Computed values

Calculations on hexagonal Cu6 Ta1 Ti2 (P6/mmm, hexagonal) with r2SCAN yield a density of states within about 0.4 eV of the Fermi level of 0.513 states/eV per atom.

Calculations on Ca replacing Te in α-tellurium(IV) oxide (P41212, tetragonal) (1 out of 8) with DD-r²SCANH yield a computed widest gap near the Fermi level of 3.552 eV and a computed gap between filled and empty levels of 3.552 eV. Measurements on undoped TeO2 (α, P41212) find an optical gap of 3.75 eV.

Calculations on monoclinic Ag2 Hg1 Se2 Si1 Te2 (C2, monoclinic) with r2SCAN yield a lattice constant a of 13.55 Å, a lattice constant b of 6.107 Å and a lattice constant c of 6.072 Å.

Calculations on a (010)-oriented surface of monoclinic Al1 O3 V1 (P21/m, monoclinic) (film thickness 12.2 Å) with r²SCAN+D3(BJ)-ATM (remark: not the ground state) yield an electron affinity of 3.6 eV.

With vdW-DF3-opt1, we obtain for a (100)-oriented surface of tetragonal Nb1 Pd7 (I4/mmm, tetragonal) (film thickness 5.9 Å) a density of states within about 0.2 eV of the Fermi level of 0.911 states/eV per atom.

With BEEF-vdW, we obtain for a neutral Sb vacancy in Y5Ir2Sb (Fmmm) (32-atom cell, from the pure elements) (remark: doubtful: it includes the strain energy of another functional's geometry) a defect formation energy of 3.1 eV.

Calculations on a neutral O interstitial in FeTi2O5 (Cmcm) (48-atom cell) with HSE06 yield a computed widest gap near the Fermi level of 0.852 eV, a computed gap between filled and empty levels of 0.723 eV, a net spin moment of the cell of 26 μB and a largest spin moment on one atom of 4.096 μB.

Calculations on a neutral vacancy on the As sublattice (next to 2 Ga and 2 In) in orthorhombic As3 Ga5 In3 P5 (Pmm2, orthorhombic) (32-atom host supercell) with HSE06 (remark: doubtful) yield a net spin moment of the cell of 0.000 μB and a largest spin moment on one atom of 0.000 μB.

With SOGGA, we obtain for monoclinic As2 O1 S2 (C2/m, monoclinic) (remark: doubtful: it includes the strain energy of another functional's geometry) an energy of formation of -0.4 eV per atom.

Calculations on the (101) surface of TaNb2Si2 (P4/mbm) (12.3 Å film) with HSE12 yield a work function of 3.8 eV.

Calculations on monoclinic Al1 As1 Ga2 S1 Te2 (Cm, monoclinic) with r2SCAN yield a volume of 27 Å³ per atom.

Calculations on the (100) surface of Pt2NiZn (I4/mmm) (7.8 Å film) with TM yield a density of states within about 0.2 eV of the Fermi level of 0.870 states/eV per atom, a spin polarisation near the Fermi level of -42.03 % and a largest spin moment on one atom of 0.876 μB.

Calculations on tetragonal Au3 V1 (P4/nmm, tetragonal) with PBEsol yield a volume of 16 Å³ per atom.

With r2SCAN, we obtain for AgZnAlSe3 (P1) a shear modulus (Hill average) of 21.85 GPa, a Young's modulus (Hill average) of 58.50 GPa, a Poisson's ratio (Hill average) of 0.339, a longitudinal speed of sound in a polycrystal of 4.218 km/s, a transverse speed of sound in a polycrystal of 2.083 km/s and an elastic Debye temperature of 241.3 K.

With BEEF-vdW, we obtain for a (001)-cut slab of Ag2 In1 (thickness ≈ 12 Å, indexed as {0001} in the underlying hexagonal cell, Ga substituted for the outermost In) a work function of 4.5 eV.

Calculations on a neutral interstitial C atom in rhombohedral Ge1 S3 Se3 Y8 (R-3m, rhombohedral) (30-atom host supercell) with HSE06 yield a density of states within about 0.4 eV of the Fermi level of 0.325 states/eV per atom.

With PET-MAD-S 1.6 (machine-learned potential), we obtain for monoclinic Ag1 Al1 Cu1 Ga1 Se4 (Pm, monoclinic) an energy of formation of -0.6 eV per atom.

Calculations on Sn substituting for Pb (next to 3 S and 3 Se) in Pb5S2Se2Te (Cm) (1 in 15) with HSE06 yield a substitution energy of 0.5 eV.

With PBEsol, we obtain for a (010)-oriented surface of monoclinic N5 Nb3 Ti2 (C2/m, monoclinic) (film thickness 8.6 Å) a density of states within about 0.2 eV of the Fermi level of 0.448 states/eV per atom.

With r2SCAN, we obtain for W replacing Mo in trigonal molybdenum mononitride (P3m1, trigonal) (1 out of 18) a substitution energy of 0.4 eV.

Calculations on C replacing N (site 6 of 7) in monoclinic Ga3 In4 N7 (Cm, monoclinic) (1 out of 21) with HSE06 yield a computed widest gap near the Fermi level of 0.643 eV and a computed gap between filled and empty levels of 0.000 eV.

With HSE06, we obtain for the (100) surface of In2PSb (C2) (10.9 Å film) an electron affinity of 3.9 eV.

With r²SCAN+rVV10, we obtain for Pb substituting for V in CaV2O5 (P21/m) (1 in 8) a net spin moment of the cell of 3 μB and a largest spin moment on one atom of 0.766 μB.

Calculations on a (100)-oriented surface of tetragonal Cl5 Cs2 Mo1 O1 (I4mm, tetragonal) (film thickness 10.7 Å) with r2SCAN yield a net moment of 0.1 μB per atom.